Computed values

HCOO* on Ni(111), periodic surface cell of 0.85 square nanometres by optB88-vdW//rev-vdW-DF2 (remark: not checked against measurements) -> mean formation energy per adsorbate at 1.2 per nm², referenced to H2O(g), CH4(g) and H2(g) 0.95 eV, mean formation energy per adsorbate at 2.4 per nm², referenced to H2O(g), CH4(g) and H2(g) 0.94 eV, mean formation energy per adsorbate at 3.5 per nm², referenced to H2O(g), CH4(g) and H2(g) 0.94 eV, mean formation energy per adsorbate at 4.7 per nm², referenced to H2O(g), CH4(g) and H2(g) 0.93 eV, mean formation energy per adsorbate at 5.9 per nm², referenced to H2O(g), CH4(g) and H2(g) 1.01 eV, mean formation energy per adsorbate at 7.1 per nm², referenced to H2O(g), CH4(g) and H2(g) 1.05 eV
InGaZnO4 in the amorphous phase, Zn atom (bonded to 3 O and 1 H; to 4 O without the defect; 1.72 Å from the defect) at an O vacancy holding two H (charge +2; as one H on metal and a hydroxyl; the missing O was bonded to 1 Ga and 3 Zn; nearest metals Zn at 1.8 Å, Zn at 1.9 Å, Zn at 2.7 Å, Ga at 3.1 Å and In at 3.4 Å) by r2SCAN (remark: not checked against measurements; a learned potential made the glass; without the cell's charged background, about 0.2 eV higher per unit of positive charge; with the core hole its sign may differ) -> initial-state Zn 1s core-level shift (CLS) from the mean Zn binding energy in the defect-free film 0.84 eV, Zn 1s binding energy shift in the initial-state approximation, relative to the same atom without the defect 0.70 eV
α-quartz SiO2 (P3221, #154), Os substituting for Si, spin-polarized, total moment 2 μB at charge state +2 and 1 μB at charge state +1 by r2SCAN (remark: the spin is unsure; such barriers missed their lab check, and real ones can be far lower) -> hole capture barrier E_b (classical, CCD, initial charge state q = +1) 0.19 eV
amorphous Ta2O5 surface with an OH density of 4.7 nm⁻², reaction [C5H7O2]* + MoCl5 → Cl* + [C5H7O2]MoCl4* at a full inhibitor layer of acetylacetone (enol) (bound by Hacac + OH* → C5H7O2* + H2O; 3.1 per nm²), less one molecule per cell,, in-plane cell area 1.27 nm², pressure of the gas 10 Pa by transition-state theory on HSE06-D3(BJ)//r2SCAN+rVV10 (remark: not checked against measurements; in the adsorbed product the ligand only bridges to the surface; one patch of a glass that a learned potential made; the product can fall back, so it assumes a further step that takes 1 s; the slab has a lower form; with estimated vibrations) -> log10 of net reaction events per site per second at 250 °C, disregarding competing reactions -5.9, log10 of net reaction events per site per second at 400 °C, disregarding competing reactions -6.2, log10 of net reaction events per site per second at 550 °C, disregarding competing reactions -7.5
β-Si3N4(0001) with a mixed termination of Si-H at 6.0 nm⁻² and NH at 6.0 nm⁻², reaction Si-H* + aniline → Si-NHPh* + H2, 1.50 nm² periodic slab model by ωB97M-V//r2SCAN+rVV10 (remark: r2SCAN+rVV10 missed its lab check on barriers) -> reaction barrier from the adsorbed state 2.51 eV, ΔE_TS (vs. separated reactants) 1.80 eV
gas-phase reaction Si(CH3)3(OC(CH3)(CHC(CH3)(O))) → Hacac + Si(CH2)(CH3)2, Hacac: acetylacetone (enol) by rev-vdW-DF2//PBE0-D3(BJ) (remark: the same calculation in ωB97M-V missed its lab check on main-group barriers) -> one-step enthalpy of activation, 298 K 270.3 kJ/mol
dissociative ionization of gas-phase RuO2I by electron impact to give RuOI⁺ + O + 2e⁻ by CCSD(T)//ωB97X-D3(BJ) (remark: not checked against measurements; some of this molecule's thresholds have a large triples correction; a ground state's spin is unsure) -> thermodynamic energy threshold E_thr at 0 K 14.06 eV
SrNiSi3 (I4mm, #107), relaxed using the r2SCAN functional by LAK + Boltzmann transport with a constant relaxation time (remark: the same calculation in r2SCAN missed its lab check on Hall coefficients for a constant mean free path) -> ordinary Hall coefficient for B ∥ a and ω_cτ ≪ 1 at 295 K (R_H < 0 for electrons) 2.12 ×10⁻¹⁰ m³/C, ordinary weak-field Hall coefficient at 295 K with the field along the c axis (negative for electron-like carriers) 2.35 ×10⁻¹⁰ m³/C, ordinary ⟨R_H⟩ (295 K, B → 0, orientation average) 2.19 ×10⁻¹⁰ m³/C